First-principles data

Task: estimate the DFT-PBEsol result for BeInAlTe4 (#82).
Answer: mass density 5.234 g/cc, average nearest-neighbor distance 2.529 Å, cell length a 6.004 Å, length of lattice vector c 11.64 Å and average distance between Te and its 3 nearest neighbours 2.629 Å

Q: What does WC give for alpha-Ti3C2Si?
A: The average DOS within approximately ±0.4 eV of the Fermi level is 0.307 states/eV per atom.

Task: estimate the MACE-MPA-0 (machine-learned potential) result for CsRbK2O4 (C2).
Answer: volume 23.2 Å³/atom

Q: What does DFT-r2SCAN give for LiAg3In2Cl6 (#5)?
A: The average electron effective mass is 0.74 m_0.

Q: What does HSE12 give for MoSi2-type Au2Al (I4/mmm) (+0.5% biaxial strain in the (001) plane)?
A: The average DOS within approximately ±0.2 eV of the Fermi level is 0.202 states/eV per atom, the ⟨v_F⟩ is 13.49 10⁵ m/s, the strain energy is 0.462 meV/atom and the half-trace of the in-plane stress tensor (compression negative) is 0.888 GPa.

Task: estimate the DFT-HSE06 result for InHCl (#139).
Answer: calculated direct gap E_g,dir 3.576 eV

Task: estimate the DFT-r2SCAN result for Zn2Ge2P3Bi (#5).
Answer: E_form -0.12 eV per atom

Q: What does vdW-DF-C09 give for Zn3CuO4 (#221)?
A: The E_form is -1.35 eV per atom.

Task: estimate the DFT (LDA) result for S (Cmcm) (at 6 GPa).
Answer: wavenumber of the lowest-lying optical phonon at the Brillouin zone centre (negative if imaginary) 106.6 cm-1

Q: What does LDA (VWN) give for Ti4N (#221)?
A: The calculated electronic band gap is 0.00 eV.

Task: estimate the DFT-r2SCAN result for Zr4InC2S (P-6m2).
Answer: volume 17.0 Å³/atom

Task: estimate the DFT-PBEsol result for NaCu2PSe2S2 (#42).
Answer: E_form -0.41 eV per atom